Within LDA, BaPbHf<sub>2</sub>O<sub>6</sub> (Amm2, #38) is found to have a calculated smallest direct gap of 3.868 eV.
Mg<sub>3</sub>MnO<sub>4</sub> (Pm-3m, #221) (+2% (001) biaxial strain) was studied in PBEsol, where its hole mass (harmonic mean over directions) equals 1.355 m_e, its largest spin moment on one atom equals 4.260 μB, its energy relative to the unstrained cell equals 6.046 meV/atom and its mean in-plane stress, positive in tension equals 5.018 GPa.
Sr<sub>2</sub>GaNbO<sub>6</sub> (Fm-3m, #225) was studied in PBEsol, where its formation energy equals -2.8 eV/atom.
RbCuMgF<sub>4</sub> (P4/mmm, #123) was studied in PBEsol, where its formation energy equals -2.4 eV/atom.